{"compound": "reaction Sc(MeCp)3(g) + 1/2 Si2H6(g) → ScSi(s) + 3 cyclo[C(CH2)CHCHCHCH](g) + 3 H2(g)", "method": "ωB97M(2) with measured sublimation enthalpies and rev-vdW-DF2's formation energy of the solid", "remark": "the same calculation in ωB97M-V missed its lab check", "reaction enthalpy at 298 K [eV]": 5.34}
{"compound": "reaction Ir(CH2CHCH2)(CO)3(g) + HCHO(g) → Ir(s) + CH2CCH2(g) + 4 CO(g) + 3/2 H2(g)", "method": "CCSD(T) with measured sublimation enthalpies", "reaction enthalpy at 298 K [eV]": 2.52}
{"compound": "the reaction Rh(CH2CHCH2)(CO)2(g) + 3 O2(g) → Rh(s) + 3 CO2(g) + 2 CO(g) + 5/2 H2(g)", "method": "ωB97M-V with measured sublimation enthalpies", "remark": "this method missed its lab check", "reaction enthalpy at 298 K [eV]": -12.52}
{"compound": "reaction Mo(acac)3(g) + 3/4 (CH3)3CNH2(g) → Mo(s) + 3/4 CH3C(CH2)CH3(g) + 3/4 CH3CN(g) + 21/4 C2H4(g) + 3 CO2(g)", "system": "acac: acetylacetonate", "method": "ωB97M(2) with measured sublimation enthalpies", "remark": "the same calculation in ωB97M-V missed its lab check", "reaction enthalpy at 298 K [eV]": 4.64}
{"compound": "the reaction Ni(CH2CHCH2)2(g) + SiH2I2(g) → NiSi(s) + 3 C2H2(g) + 3 H2(g) + I2(g)", "method": "ωB97M(2) with measured sublimation enthalpies and rev-vdW-DF2's formation energy of the solid", "remark": "the same calculation in ωB97M-V missed its lab check", "reaction enthalpy at 298 K [eV]": 6.73}
{"compound": "reaction Cu(hfac)(cod)(g) + 13/2 H2O2(g) → Cu(s) + cyclo[CH2CHCHCH2CHCHCHCH](g) + 5 CO2(g) + 5 H2O(g) + 6 HF(g)", "system": "cod: 1,5-cyclooctadiene, hfac: hexafluoroacetylacetonate", "method": "ωB97M-V with measured sublimation enthalpies", "remark": "this method missed its lab check", "reaction enthalpy at 298 K [eV]": -22.18}
{"compound": "reaction 5 Mo(CO)6(g) + 3/2 Si2Cl6(g) + 9/2 H2(g) → Mo5Si3(s) + 30 CO(g) + 9 HCl(g)", "method": "ωB97M-V with measured sublimation enthalpies and rev-vdW-DF2's formation energy of the solid", "remark": "this method missed its lab check", "reaction enthalpy at 298 K [eV]": 14.28}
{"compound": "reaction of gaseous TiBr₄ with 4 SiH₃CH₃(g) to give solid TiSi₂, 2 SiBr₂(g), 4 H₂(g) and 4 CH₄(g)", "method": "CCSD(T) with measured sublimation enthalpies and rev-vdW-DF2's formation energy of the solid", "reaction enthalpy at 298 K [eV]": 1.32}
{"compound": "the reaction 5 TiCpCl3(g) + 24 SiH2Cl2(g) → Ti5Si3(s) + 5 CpH(g) + 21 SiHCl3(g) + 11 H2(g)", "method": "CCSD(T) with measured sublimation enthalpies and rev-vdW-DF2's formation energy of the solid", "reaction enthalpy at 298 K [eV]": 3.31}
{"compound": "reaction Ti(N(CH3)2)3Cp(g) + 1/2 Si2H6(g) → TiSi(s) + 3 CH3NCH2(g) + 5/2 C2H4(g) + 1/2 H2(g)", "method": "ωB97M(2) with measured sublimation enthalpies and rev-vdW-DF2's formation energy of the solid", "remark": "the same calculation in ωB97M-V missed its lab check", "reaction enthalpy at 298 K [eV]": 3.54}
{"compound": "reaction Ni(EtCp)2(g) + Al(CH3)3(g) + 1/2 H2(g) → NiAl(s) + 2 cyclo[C(CHCH3)CHCHCHCH](g) + 3 CH4(g)", "method": "ωB97M(2) with measured sublimation enthalpies and rev-vdW-DF2's formation energy of the solid", "remark": "the same calculation in ωB97M-V missed its lab check", "reaction enthalpy at 298 K [eV]": -0.55}